M-phase (P21/c) ZrO2 (-111) film with 2 layers of metal ions and vacuum on both sides, in-plane lattice constants optimized, areas taken before relaxation, unpassivated / LDA on r²SCAN+rVV10 geometries (remark: not checked against measurements) / specific surface energy (mean of both faces) 1.14 J/m^2 / E − E(bulk monoclinic P21/c) 790.8 meV per cation / abs. face-to-face vacuum-level offset 0.00 eV
bare W(110), dichlorobis(cyclopentadienyl)hafnium adsorbed on a full inhibitor layer of bis(dimethylamino)dimethylsilane (bound by SiMe2(NMe2)2 → SiC4H12N* + C2H6N*; 1.3 per nm²), less one molecule per cell,, 1.48 nm² cell, gas at 10 Pa / transition-state theory on optB88-vdW//r²SCAN+rVV10 (remark: not checked against measurements; with estimated vibrations) / log₁₀ of the equilibrium fractional surface coverage of the undissociated molecule at 250 °C, reactions excluded 0.0